Within DFT-r2SCAN, B2 HfPt [#221] is found to have a mean Bader charge (Hf) of 1.79 e and a mean Bader charge (Pt) of -1.79 e. W2MoCoB3 [Cmcm] was studied in DFT-r2SCAN, where its mean Bader charge (W) equals 0.88 e, its mean Bader charge (Mo) equals 0.82 e, its mean Bader charge (Co) equals -0.27 e and its mean Bader charge (B) equals -0.77 e. hexagonal As2Ca6Pt [#189] was studied in r²SCAN+rVV10, where its mean Bader charge (Ca) equals 1.30 e, its mean Bader charge (Pt) equals -3.38 e and its mean Bader charge (As) equals -2.20 e. Within r²SCAN+rVV10, tetragonal Ag3Cl10Rb4 [#139] is found to have a mean Bader charge (Rb) of 0.88 e, a mean Bader charge (Ag) of 0.83 e and a mean Bader charge (Cl) of -0.60 e.